Computed values

Formula & Space group & Functional & Density of states within about 0.4 eV of the Fermi level [states/eV per atom] \\
\hline
Sc$_{3}$ZrGe$_{2}$C$_{2}$ & P3m1, no. 156 & HSEsol & 0.206 \\
Ag$_{4}$GeSb$_{3}$Te$_{8}$ & R-3m, no. 166 & HSE06 & 0.235 \\